With DFT-HSE06, we obtain for the zirconium aluminum nitride Zr3AlN2 [P6_3/mmc] a mean density of states in a window of roughly ±0.4 eV centred on EF of 0.338 states/eV per atom.
With TM, we obtain for the scandium palladium telluride Sc2Pd8Te [P4/mmm] a mean density of states in a window of roughly ±0.4 eV centred on EF of 0.310 states/eV per atom.
With DFT-PBEsol, we obtain for platinous sulfide [Fm-3m] a mean density of states in a window of roughly ±0.4 eV centred on EF of 0.461 states/eV per atom, a Voigt–Reuss–Hill shear modulus of 35.53 GPa, an aggregate Young's modulus Y (VRH) of 99.96 GPa, a C11 of 318.5 GPa, a C12 of 109.0 GPa and a C44 of 13.67 GPa.
Calculations on a neutral vacant Te site (site 2 of 4) in TaMo3S4Te4 [Pm] (24-atom supercell) with DFT-HSE06 yield a mean density of states in a window of roughly ±0.4 eV centred on EF of 0.077 states/eV per atom.
With r²SCAN+SOC, we obtain for Sn substituting for In (site 1 of 4) in indium gallium aluminum antimonide In4GaAlSb6 [C2] (Sn doping level: 12.5%) a mean density of states in a window of roughly ±0.4 eV centred on EF of 0.388 states/eV per atom.
With DFT-HSE06, we obtain for Ga substituting for V in CaPd3V4O12 [Im-3] (1 in 8) a mean density of states in a window of roughly ±0.4 eV centred on EF of 0.049 states/eV per atom, a spin polarization near the Fermi level of 46.55 %, a total magnetic moment per cell of 6 Bohr magnetons and a largest atomic spin magnetic moment of 0.869 Bohr magnetons.
Calculations on Ge substituting for Bi in Ba5Bi2P [P-1] (1 in 8) with DFT-PBEsol yield a mean density of states in a window of roughly ±0.4 eV centred on EF of 0.570 states/eV per atom.
Calculations on Al substituting for B in manganese diboride [P6/mmm] (1/16 substitution) with MS1 yield a mean density of states in a window of roughly ±0.4 eV centred on EF of 0.183 states/eV per atom, a spin polarization near the Fermi level of 7.54 %, a total magnetic moment per cell of 0.112 Bohr magnetons and a largest atomic spin magnetic moment of 2.754 Bohr magnetons.
Calculations on the hafnium zirconium titanium nitride Hf3ZrTi2N4 [Cm] with r²SCAN-L yield a mean density of states in a window of roughly ±0.4 eV centred on EF of 0.436 states/eV per atom.
Calculations on Ir substituting for Rh in Ta-Rh-Cu compound TaRhCu4 [F-43m] (1/4 substitution) with r²SCAN+rVV10 yield a mean density of states in a window of roughly ±0.4 eV centred on EF of 0.367 states/eV per atom.
Calculations on Zr substituting for Sc (5-fold site) in scandium telluride Sc5Te3 [P6_3/mcm] (1/20 substitution) with DFT-r2SCAN yield a mean density of states in a window of roughly ±0.4 eV centred on EF of 0.829 states/eV per atom.
Calculations on neutral antisite Co on the Si sublattice in yttrium cobalt silicide YCo2Si2 [I4/mmm] (25-atom supercell) with DFT (LDA) yield a mean density of states in a window of roughly ±0.4 eV centred on EF of 0.701 states/eV per atom.
With DFT-PBEsol, we obtain for In substituting for Cd (site 1 of 2) in Ba2Cd2Sb3 [C2/m] (1 in 8) (remark: doubtful: it relaxed to a cell whose proportions differ from the given one's by over 8%) a mean density of states in a window of roughly ±0.4 eV centred on EF of 0.223 states/eV per atom.
With r²SCAN+rVV10, we obtain for Ti substituting for Ni in LaNiO3 [R-3c] (1 in 8) a mean density of states in a window of roughly ±0.4 eV centred on EF of 0.077 states/eV per atom, a spin polarization near the Fermi level of 83.64 %, a total magnetic moment per cell of 8 Bohr magnetons and a largest atomic spin magnetic moment of 1.387 Bohr magnetons.
With HSE12s, we obtain for Ba3SrAu4 [Im-3m] a mean density of states in a window of roughly ±0.4 eV centred on EF of 0.681 states/eV per atom.
Calculations on neutral antisite In on the Ir sublattice in Ti-Ir-In compound Ti2Ir2In [P4/mbm] (40-atom supercell) with optB88-vdW yield a mean density of states in a window of roughly ±0.4 eV centred on EF of 0.590 states/eV per atom.